First-principles data

Task: estimate the HSE result for a carbon–fluorine defect pair (C_O–F_O) in polar orthorhombic hafnium(IV) oxide (Pca2_1) (charge 0, spin 1/2, on the O site with 3 Hf at a mean 2.10 Å and the O site with 4 Hf at a mean 2.18 Å, about C1 symmetry, nucleus: Hf with 6 O at 2.07 to 2.30 Å and 1 C at 2.23 Å, 2.23 Å from the atom with the most spin) (remark: this charge is never the stable one; the electron may be partly the host's own; the isotropic part lacks core polarization).
Answer: Hf-177 isotropic HFCC 89.6 MHz and dipolar ¹⁷⁷Hf hyperfine coupling constant T (A∥ = a_iso + 2T) 13.2 MHz